Calculations on the Bi<sub>2</sub>Ge<sub>2</sub>O<sub>7</sub> (110) surface (C2/m) (11.3 Å film) with DFT-LDA yield an electron affinity of 4.21 eV.
Calculations on the CsKPdH<sub>2</sub> (110) surface (I4mm) (12.0 Å film) with r2SCAN meta-GGA yield an electron affinity of 1.33 eV.